DFT results

| Formula | Space group | Theory | Result |
|---|---|---|---|
| Ba2BiAsO6 | No. 225 | DFT (LDA) | G_VRH 72.49 GPa; E_Hill 186.4 GPa; Hill-averaged Poisson ratio 0.286; longitudinal sound velocity vl (polycrystalline) 5.623 km/s; polycrystalline shear wave velocity 3.080 km/s |
| SrNbNO2 | I4/mcm | DFT-r2SCAN | G_VRH 121.1 GPa; E_Hill 298.5 GPa; ΔE (vs. Ima2 phase) 61.20 meV atom⁻¹; Hill-averaged Poisson ratio 0.233; longitudinal sound velocity vl (polycrystalline) 7.759 km/s |
| intermetallic Au7Al | No. 139 | PET-OMAD-S (machine-learned potential) | G_VRH 21.57 GPa; E_Hill 61.87 GPa; elastic stiffness constant C11 176.4 GPa; elastic stiffness constant C12 145.1 GPa; elastic stiffness constant C13 146.6 GPa; elastic stiffness constant C33 175.8 GPa |
| CdSnBr6 (cadmium tin bromide) | No. 148 | PET-OMAD-S (machine-learned potential) | G_VRH 12.43 GPa; E_Hill 31.67 GPa; elastic stiffness constant C11 35.48 GPa; elastic stiffness constant C12 11.22 GPa; elastic stiffness constant C13 18.40 GPa; elastic stiffness constant C33 49.12 GPa |
| Ba2Sc2O5 (barium scandium oxide) | No. 12 | rigid-ion Morse (force field) | G_VRH 41.42 GPa; E_Hill 106.2 GPa; Hill-averaged Poisson ratio 0.281; longitudinal sound velocity vl (polycrystalline) 5.266 km/s; polycrystalline shear wave velocity 2.904 km/s; Debye temperature (elastic) 376.9 K |
| Pb3Se4 (lead selenide) | No. 55 | MACE-MPA-0 (machine-learned potential) | G_VRH 8.02 GPa; E_Hill 20.58 GPa; Hill-averaged Poisson ratio 0.283; longitudinal sound velocity vl (polycrystalline) 1.945 km/s; polycrystalline shear wave velocity 1.069 km/s; Debye temperature (elastic) 112.1 K |
| AuAgBr5 | C2/m | SevenNet-0 (machine-learned potential) | G_VRH 2.51 GPa; E_Hill 6.83 GPa; Hill-averaged Poisson ratio 0.360; longitudinal sound velocity vl (polycrystalline) 1.566 km/s; polycrystalline shear wave velocity 0.732 km/s; Debye temperature (elastic) 74.55 K |
| HfPo | No. 194 | PET-MAD-S 1.6 (machine-learned potential) | G_VRH 48.72 GPa; E_Hill 122.9 GPa; elastic stiffness constant C11 139.7 GPa; elastic stiffness constant C12 42.16 GPa; elastic stiffness constant C13 55.25 GPa; elastic stiffness constant C33 201.1 GPa |
| Pd2AuBi4 | R-3m | MACE-MPA-0 (machine-learned potential) | G_VRH 15.58 GPa; E_Hill 43.08 GPa; elastic stiffness constant C11 80.26 GPa; elastic stiffness constant C12 55.42 GPa; elastic stiffness constant C13 48.59 GPa; elastic stiffness constant C33 86.91 GPa |
| Sc4Sb2PTe | No. 123 | PET-OMAD-S (machine-learned potential) | G_VRH 45.04 GPa; E_Hill 113.3 GPa; elastic stiffness constant C11 191.6 GPa; elastic stiffness constant C12 19.78 GPa; elastic stiffness constant C13 21.31 GPa; elastic stiffness constant C33 192.5 GPa |
| intermetallic Ta8Ru3Mg | No. 123 | MACE-MPA-0 (machine-learned potential) | G_VRH 56.73 GPa; E_Hill 154.4 GPa; elastic stiffness constant C11 261.3 GPa; elastic stiffness constant C12 170.5 GPa; elastic stiffness constant C13 155.4 GPa; elastic stiffness constant C33 205.8 GPa |
| Zr2PtPd3Si4 (zirconium platinum palladium silicide) | No. 115 | PET-OMat-S (machine-learned potential) | G_VRH 36.73 GPa; E_Hill 102.2 GPa; elastic stiffness constant C11 202.5 GPa; elastic stiffness constant C12 131.1 GPa; elastic stiffness constant C13 134.2 GPa; elastic stiffness constant C33 198.8 GPa |